{"formula": "amorphous InGaZnO4 of low density (5.24 g/cm³)", "case": "H atom (neighbours Ga at 1.59 Å (which has 3 O), Zn at 1.81 Å (2 O); nearest O at 2.75 and 2.79 Å) at an O vacancy with one H 2.5 Å away (charge -1; as H on metal; the missing O was bonded to 1 In and 2 Zn; the metals nearest to the vacant site are Zn at 1.2 Å, In at 1.9 Å, Zn at 2.8 Å, Ga at 3.1 Å and Ga at 3.4 Å)", "xc": "HSE06 on r2SCAN geometries", "remark": "such values missed their lab check, which had only other elements; a learned potential made the glass; metals trap two of the electrons, and in HSE06 such forms are almost never as stable as charge +1", "nuclear quadrupole coupling constant C_Q of ²H [MHz]": 0.067, "electric-field-gradient (EFG) asymmetry η": 0.46}
{"formula": "amorphous phase of In-Ga-Zn-O with 1:2:1 cation stoichiometry", "case": "H atom (of a hydroxyl; nearest O at 1.001 and 1.65 Å; its O has Ga at 1.89 Å (which has 5 O), Ga at 2.05 Å (5 O)) at interstitial H (charge +1; as a hydroxyl; nearest metals Ga at 2.4 Å, Ga at 2.4 Å, Zn at 2.6 Å, Zn at 2.7 Å and In at 2.8 Å)", "xc": "LAK on r2SCAN geometries", "remark": "such values missed their lab check, which had only other elements; a learned potential made the glass", "nuclear quadrupole coupling constant C_Q of ²H [MHz]": 0.184, "electric-field-gradient (EFG) asymmetry η": 0.10}
{"formula": "amorphous In-Zn-O with In:Zn = 1:3", "case": "H atom (of a hydroxyl; nearest O at 0.978 and 1.75 Å; its O has Zn at 1.99 Å (which has 4 O), In at 2.22 Å (4 O), Zn at 2.42 Å (5 O)) at interstitial H (charge -1; as a hydroxyl; nearest metals Zn at 2.5 Å, In at 2.5 Å, Zn at 2.6 Å, In at 2.7 Å and Zn at 2.7 Å)", "xc": "r2SCAN", "remark": "such values missed their lab check, which had only other elements; a learned potential made the glass; it may ionize in a larger cell; metals trap two of the electrons, and in HSE06 such forms are almost never as stable as charge +1", "nuclear quadrupole coupling constant C_Q of ²H [MHz]": 0.247, "electric-field-gradient (EFG) asymmetry η": 0.03}
{"formula": "amorphous In-Zn-O with In:Zn = 1:5", "case": "H atom (of a hydroxyl; nearest O at 0.982 and 1.84 Å; its O has Zn at 1.93 Å (which has 4 O), Zn at 1.97 Å (4 O)) at interstitial H (charge +1; as a hydroxyl; nearest metals Zn at 2.4 Å, Zn at 2.6 Å, Zn at 2.6 Å, Zn at 2.8 Å and Zn at 2.9 Å)", "xc": "HSE06 on r2SCAN geometries", "remark": "such values missed their lab check, which had only other elements; a learned potential made the glass; includes a lasting rearrangement of the glass", "nuclear quadrupole coupling constant C_Q of ²H [MHz]": 0.240, "electric-field-gradient (EFG) asymmetry η": 0.05}